{"formula": "the reaction RuCl4* + H* → RuCl3* + HCl* on Ru(0001)", "xc": "harmonic transition-state theory on optB88-vdW//rev-vdW-DF2", "remark": "the same calculation in rev-vdW-DF2 missed its lab check on barriers; probably too high; only an estimate, as no saddle converged", "log10(kf/s⁻¹) at 200 °C, per site at unit coverages": -4.3, "log10(kf/s⁻¹) at 300 °C, per site at unit coverages": -0.7, "log10(kf/s⁻¹) at 400 °C, per site at unit coverages": 1.9}